DFT results

- monoclinic Hf3ZrNi2Ge2Si2 in Cm, no. 8: SevenNet-l3i5 (machine-learned potential) volume 16.2 Å³ per atom
- cubic AcOH in F-43m, no. 216: HSE06 volume 16.9 Å³ per atom
- tetragonal ZnLaSn in I4/mmm, no. 139: SOGGA11 volume 27.3 Å³ per atom
- Pb8Cd2SeS5Te4 in Cm: SevenNet-0 (machine-learned potential) volume 29.4 Å³ per atom
- monoclinic Ca6La3Al2GaN3 in C2/m, no. 12: PBEsol volume 23.4 Å³ per atom
- tetragonal FeRhPd in P4/nmm, no. 129: MACE-MPA-0 (machine-learned potential) volume 14.1 Å³ per atom
- Ta2Nb5Pd in I4/mmm: PBEsol volume 17.1 Å³ per atom
- rhombohedral Ca4Au3Bi in R-3m, no. 166: r2SCAN volume 26.0 Å³ per atom
- tetragonal PdPt2CoNi in P4mm, no. 99: PET-OMat-S (machine-learned potential) volume 13.8 Å³ per atom
- monoclinic WRuNi2Si5 in C2, no. 5: r2SCAN volume 14.2 Å³ per atom
- orthorhombic Ga5ScN6 in Pmm2, no. 25: PBEsol volume 11.8 Å³ per atom
- TiVNi2Ge4 in I4/mmm: PBEsol volume 13.4 Å³ per atom
- orthorhombic HfPtGe in Pnma, no. 62: r2SCAN volume 16.8 Å³ per atom
- Cd4AsSe2I in I-42m: HSE06 volume 31.3 Å³ per atom
- tetragonal Na2CdSiSe4 in I-4, no. 82: r2SCAN volume 27.7 Å³ per atom
- tetragonal CaSnSe2 in P4/mmm, no. 123: LDA volume 25.1 Å³ per atom